Computed values

Q: What does PBE+D3(BJ) give for a sheet of InGaSe2 (space group R3m) (3 layers)?
A: The cleavage energy is 0.3 J/m2.

Task: estimate the PBE+D3(BJ) result for a neutral Se-on-S antisite (site 3 of 7) in Mo3VS7Se (space group Cm) (24-atom cell).
Answer: N(E) within ~0.4 eV of EF 0.258 states/eV per atom

Task: estimate the PET-MAD-S 1.6 (machine-learned potential) result for the (010) surface plane of intermetallic Mo3Al (space group #71) (film 8.8 angstroms in thickness).
Answer: E_surf 2.7 J/m2

Task: estimate the GGA-PBE result for the (100) surface plane of platinum palladium silicide (PtPdSi2) (space group #31) (film 7.1 angstroms in thickness).
Answer: average nearest-neighbor distance ⟨dNN⟩ 2.395 Å, film thickness (nucleus to nucleus) 5.264 Å and smallest interatomic separation 2.358 Å